Calculated properties

With r²SCAN-L, we obtain for a neutral silicon vacancy defect (Vac_Si) in ZrSiC2 (space group P3m1, trigonal) (36-atom cell, from the pure elements) (remark: doubtful: it includes the strain energy of another functional's geometry) a defect formation enthalpy ΔHf of 5.75 eV.
With hybrid DFT (HSE06), we obtain for a (101) thin film of NbIr (about 9 Å thick, with Mn for the outermost Nb) a vacuum work function of 4.33 eV.
Calculations on a neutral N interstitial in BaAu11Zn (space group P-1) (26-atom cell) with DFT-PBEsol yield a density of states within about 0.4 eV of the Fermi energy of 0.296 states/eV per atom.
Calculations on YGeBi (space group Cmcm, orthorhombic) with DFT-PBEsol (remark: doubtful) yield a density of states within about 0.4 eV of the Fermi energy of 0.366 states/eV per atom.
With DFT (r2SCAN), we obtain for AlGa3Sb2As2 (space group Amm2) an electron effective mass m* of 0.05 m_e.
Calculations on MgCdSi2P4 (space group I-4, tetragonal) with DFT (r2SCAN) yield a unit-cell parameter a of 5.700 angstrom and a lattice constant c of 10.34 angstrom.
With DFT-PBEsol, we obtain for Y substituting for V in VPt3 (space group Pm-3m) (1 in 8) a density of states within about 0.4 eV of the Fermi energy of 0.955 states/eV per atom, a spin polarization near the Fermi level of 63.16 % and a largest on-site spin moment of 1.448 μB.
With DFT (r2SCAN), we obtain for a tin-on-germanium substitution (Sn_Ge) in PdNiGe (space group P4/nmm, tetragonal) (1 in 8) an energy of substitution of 0.60 eV.